With r²SCAN, we obtain for HfTiW4 (F-43m) a magnetic moment of 0.00 μ_B/atom. Calculations on BaLaSb (I4/mmm) with r²SCAN (remark: the magnetic order is undecided) yield a magnetic moment of 0.25 μ_B/atom.